| compound | symmetry | system | theory | remark | result |
|---|---|---|---|---|---|
| Ge₄SnSeTe₄ | #99 | - | MACE-MPA-0 (machine-learned potential) | doubtful: it includes the strain energy of another functional's geometry | formation energy 0.0 eV per atom |
| CrMoN₂ | #164 | on the lattice of NbMoN2 | PW91 | - | theoretical band gap 0.0 eV |